With MACE-MPA-0 (machine-learned potential), we obtain for AuCd3 (Pm-3m, #221) ((001)-plane biaxial strain: +0.8%) a strain energy per atom of 0.525 meV per atom and an average in-plane stress (tensile positive) of 0.504 GPa.

With RPBE, we obtain for Zn6O4SeS (P-3m1, #164) (remark: doubtful: it includes the strain energy of another functional's geometry) a formation energy per atom of -0.70 eV/atom.

Calculations on Si2GeSn (P-4m2) (-0.5% biaxial strain in the (110) plane) with r²SCAN (remark: without LO-TO splitting) yield a highest optical phonon frequency at Γ of 385 cm^-1.

Calculations on Nb5P6 (P63/mcm, #193) ((0001)-plane biaxial strain: -0.75%) with GGA-PBE yield a theoretical energy band gap of 0.00 eV.

With GFN1-xTB (tight binding), we obtain for a 2D form of C (+2% in-plane biaxial strain) a strain energy per atom of 29.67 meV per atom and a mean normal membrane stress (tension positive) of 8.666 N/m.

Calculations on V4C (Pm-3m, #221) with GGA-PBE yield a theoretical energy band gap of 0.00 eV.

Calculations on PtAgPb (Imma, #74) with LDA yield a DOS near E_F (about ±0.2 eV) of 0.655 states/eV per atom.

Calculations on wurtzite AlP (+1% uniaxial deformation along [11-20]) with GGA-PBEsol yield a unit-cell edge length a of 3.861 Å, a length of lattice vector c of 6.328 Å, a crystallographic density D_x of 2.341 g/cc, a mean nearest-neighbor separation of 2.367 Å, a d_min(P–first shell) of 2.367 Å and a first-shell P bond distance (max.) of 2.377 Å. Experiment gives unstrained AlP (zincblende, F-43m) a density of 2.42 g/cm³ (298 K).

Calculations on Cu3Sn (P63/mmc, #194) with MACE-MPA-0 (machine-learned potential) yield a formation energy per atom of 0.01 eV/atom. As measured, Cu3Sn (phase not stated) has a formation enthalpy of -8 kcal/mol (298 K).

Calculations on NiGeAs (F-43m, #216) with LDA yield a DOS near E_F (about ±0.2 eV) of 0.576 states/eV per atom and a mean Fermi velocity ⟨v_F⟩ of 6.248 10⁵ m/s.

With SevenNet-l3i5+D3(BJ) (machine-learned potential), we obtain for WSnS4 (P-6m2, #187) a formation energy per atom of -0.53 eV/atom.

Calculations on PdNi (P-3m1, #164) with PET-OMat-S (machine-learned potential) yield a K_0 of 176 GPa.

With GGA-PBE, we obtain for Co4HfTiGe4 (Cmmm, #65) an atomic volume of 14.4 Å^3/atom.

With GGA-PBEsol, we obtain for RbMnSb (P4/nmm, #129) ((001)-plane biaxial strain: +3%) (remark: doubtful) an effective mass of electrons of 1.50 m_e.

With GGA-PBEsol, we obtain for BaSnZr2O6 (P4/mmm, #123) (in the unit cell of SrSnZr2O6) a mean nearest-neighbor separation of 2.231 Å and a mean distance d_avg of the 12 nearest atoms from the Ba site of 2.931 Å.

With GGA-PBE, we obtain for TiNb2MoCo8 (P-4m2, #115) ((100)-plane biaxial strain: -1%) a length of lattice vector c of 6.611 Å, a crystallographic density D_x of 9.045 g/cc, a mean nearest-neighbor separation of 2.462 Å, a d_min(Nb–first shell) of 2.700 Å, a first-shell Nb bond distance (max.) of 2.917 Å and a strain component in the direction normal to (100) of 0.766 %.